DFT results

compound	space group	theory	result
Cu2ZrGe	No. 63	DFT-r2SCAN	Re εr at 633 nm wavelength 5.4; ε″(633 nm) 23
Cu2NiS3	No. 44	DFT-r2SCAN	EFG Vzz (Cu) -0.45 ×10²¹ V/m²; EFG asymmetry (Cu) 0.77; magnitude of e²qQ/h at the Cu site 2.39 MHz; max. NQR freq. (Cu) 1.31 MHz; EFG Vzz (Ni) -1.17 ×10²¹ V/m²; EFG asymmetry (Ni) 0.33
Gd3NbO7	No. 7	DFT-r2SCAN	conduction-band effective mass 4.90 m₀
Fe4Pd5	No. 139	DFT-r2SCAN	formation enthalpy -0.09 eV/atom
CsTlAgCl3	No. 11	r²SCAN+rVV10	calculated Eg 3.39 eV
NbMo2Se2S4	No. 160	r²SCAN+rVV10	nearest-neighbour Mo–S distance 2.43 Å; nearest-neighbour Nb–Se distance 2.56 Å
Ca2ScAu4Ga3	No. 115	DFT-r2SCAN	Re εr at 633 nm wavelength -8.9; ε″(633 nm) 15
NaYMnWO6	No. 4	r²SCAN+U	Y 4d electron count per atom (filled states) 1.1; VBM-referenced center of mass of the occupied Y 4d partial DOS -3.98 eV; Mn 3d electron count per atom (filled states) 5.1; VBM-referenced center of mass of the occupied Mn 3d partial DOS -2.31 eV; W 5d electron count per atom (filled states) 3.0; VBM-referenced center of mass of the occupied W 5d partial DOS -5.50 eV